Crystal & Space group & System & Functional & Remark & Result \\
\hline
Mn₃Al₄ & I4/mmm, No. 139 & Zn substitutional on Mn (Zn_Mn) (8-fold site), 1 of 15 replaced & r²SCAN & doubtful: the cells may be in different spin or electronic states, so their differences needn't come from the stated change & average DOS within approximately ±0.4 eV of the Fermi level 0.510 states/eV per atom; spin polarization near the Fermi level -40.49 %; total magnetic moment per cell 42.67 μB \\
RuCuAl4 & I4/mmm & - & r2SCAN+rVV10 & - & average DOS within approximately ±0.4 eV of the Fermi level 0.432 states/eV per atom \\
TiMo₅Al₂ & P4̄m2, No. 115 & neutral vacant Ti site (Va_Ti), periodic cell with 32 atoms & r²SCAN & - & average DOS within approximately ±0.4 eV of the Fermi level 0.639 states/eV per atom \\
Pd₆AuSn₁₂ & R3̄, No. 148 & - & GGA-PBEsol & doubtful & average DOS within approximately ±0.4 eV of the Fermi level 0.475 states/eV per atom \\
ordered Sc₃Te₀.₅Se₀.₅ & Amm2, No. 38 & - & DFT-LDA & - & average DOS within approximately ±0.4 eV of the Fermi level 1.165 states/eV per atom \\
Sc₅Se₄ & I4/m, No. 87 & P substitutional on Se (P_Se), 1 of 12 replaced & r²SCAN & - & average DOS within approximately ±0.4 eV of the Fermi level 0.795 states/eV per atom \\
HfPd3Ga2 & P-3m1 & neutral Ga vacancy (next to 3 Ga, 3 Hf and 8 Pd), 36-atom cell & HSE & - & average DOS within approximately ±0.4 eV of the Fermi level 0.337 states/eV per atom \\
SrMoNiP₂ & I4̄m2, No. 119 & neutral vacant P site (Va_P), periodic cell with 25 atoms & HSE & - & average DOS within approximately ±0.4 eV of the Fermi level 0.404 states/eV per atom \\
Ni5GeSi & P4/mmm & Zn substituting for Ge, 1 in 4 & HSE & - & average DOS within approximately ±0.4 eV of the Fermi level 0.358 states/eV per atom \\
La4Sn2O & P21/m & neutral O vacancy, 28-atom cell & BEEF-vdW & - & average DOS within approximately ±0.4 eV of the Fermi level 0.950 states/eV per atom \\
Au₉Ag₂Sn & P4/mmm, No. 123 & neutral antisite Ag on the Au sublattice (Ag_Au) (site 3 of 4), periodic cell with 24 atoms & HSE & - & average DOS within approximately ±0.4 eV of the Fermi level 0.275 states/eV per atom \\
BaInAuGe₂ & I4mm, No. 107 & Ga substitutional on Ge (Ga_Ge), 1 of 10 replaced & r²SCAN & - & average DOS within approximately ±0.4 eV of the Fermi level 0.359 states/eV per atom \\
A15 Ta₃Au & Pm3̄n, No. 223 & Zn substitutional on Au (Zn_Au), 1 of 8 replaced & r²SCAN & - & average DOS within approximately ±0.4 eV of the Fermi level 0.988 states/eV per atom \\
MoWTe4 & Pmn21 & - & HSE06+D3(BJ) & - & average DOS within approximately ±0.4 eV of the Fermi level 0.206 states/eV per atom \\
ZnGeH₆ & R3̄, No. 148 & - & GGA-PBEsol & - & average DOS within approximately ±0.4 eV of the Fermi level 0.117 states/eV per atom \\
MgCo & Fd3̄m, No. 227 & neutral vacant Co site (Va_Co) (site 2 of 2), periodic cell with 24 atoms & HSE & - & average DOS within approximately ±0.4 eV of the Fermi level 0.292 states/eV per atom; spin polarization near the Fermi level -8.30 %; total magnetic moment per cell 19.79 μB; largest single-site spin moment (m_max) 2.177 μB \\